DFT results

Li2O (space group Fm-3m) by PBE+D4 → CBM effective mass 0.52 m₀
SrZrO3 (space group Pm-3m), with the lattice vectors of SrTiO3 by LAK → CBM effective mass 0.46 m₀
LaLuAl2O6 (space group P4/mmm), at p = 3 GPa by GGA-PBE → CBM effective mass 0.53 m₀
ScGe2SbSe5 (space group P3m1) by LDA (remark: doubtful) → CBM effective mass 0.56 m₀
MnFeGa2F10 (space group C2/m) by GGA-PBE (remark: doubtful) → CBM effective mass 0.47 m₀
InGaS2, two-dimensional crystal, uniaxially strained by +1% along a shortest lattice vector by GLLB-SC → CBM effective mass 0.28 m₀
Sr2ZrSnO6 (space group I4/m), ε_biax = +1.5% in the (001) plane by r²SCAN → CBM effective mass 0.52 m₀
InAlP2 (space group R3m), on the lattice of GaAlP2 by LDA → CBM effective mass 0.32 m₀
Mo2SSe3 (space group P-6m2), ε_biax = -1.5% in the (0001) plane by MS2 → CBM effective mass 0.60 m₀
SnGeO4 (space group I41md), ε_biax = +1.5% in the (001) plane by GGA-PBEsol → CBM effective mass 0.19 m₀
Pb2AsTaO6 (space group Fm-3m), with the lattice vectors of Pb2ScTaO6 by GGA-PBE → CBM effective mass 0.30 m₀
Ge8SSe7 (space group Pm) by rev-vdW-DF2 → CBM effective mass 0.23 m₀
Li6ZnS4 (space group P63mc) by r2SCAN+D3(BJ) → CBM effective mass 0.37 m₀
Cs2MnSnTe4 (space group Fddd) by BLYP → CBM effective mass 0.31 m₀
BaSrHf2O6 (space group P4/mmm) by r²SCAN → CBM effective mass 0.48 m₀
Mg2SnGeO6 (space group R3) by revPBE+D3 → CBM effective mass 0.30 m₀
Sc2InN3 (space group Immm), -3.6% strain along [100], no Poisson relaxation by LDA → CBM effective mass 0.38 m₀
Hf2ZrSiO8 (space group C222), with the lattice vectors of Hf2ZrTiO8 by LAK → CBM effective mass 1.02 m₀
BaMgTe2O7 (space group Ama2) by LAK → CBM effective mass 0.99 m₀
ScCl3 (space group R-3), +3% biaxial strain in the (0001) plane by LDA (remark: doubtful) → CBM effective mass 3.49 m₀
Mg2GeSiO6 (space group R3) by GGA-PBE → CBM effective mass 0.39 m₀
GaS (space group R3m), uniaxial [0001] strain of +3.6% by PBE+D3(BJ) → CBM effective mass 0.48 m₀
InGaAlAs3 (space group Imm2) by GGA-PBE (remark: doubtful: the gap is so narrow that the bands may be inverted) → CBM effective mass 0.02 m₀
Zn5Se2Te3 (space group Cm) by r2SCAN+D4 → CBM effective mass 0.12 m₀
Mg2Pb2SeTe3 (space group Fmm2) by r²SCAN → CBM effective mass 0.42 m₀
Zr3N2O3 (space group Cmc21), ε_biax = -1.5% in the (001) plane by GGA-PBE → CBM effective mass 1.14 m₀
LiAg3H4F8 (space group R-3m), at p = 6 GPa by GGA-PBEsol → CBM effective mass 0.58 m₀
BaO6BrCl (space group Cc), ε_biax = +1.6% in the (010) plane by PBE+D3 (remark: doubtful) → CBM effective mass 1.75 m₀
GeC (space group R-3m), at p = 4.5 GPa by PBE+D3(BJ) → CBM effective mass 0.24 m₀
10H-ZnS, ε_biax = -3% in the (10-10) plane by GGA-PBE → CBM effective mass 0.18 m₀ [lab value: unstrained ZnS (phase not stated): electron mass 0.27 m_e]
RbVCrO6 (space group Imma), at 2 GPa by r2SCAN+rVV10 → CBM effective mass 0.49 m₀
Cd4CF4 (space group I4/mmm) by r²SCAN → CBM effective mass 0.23 m₀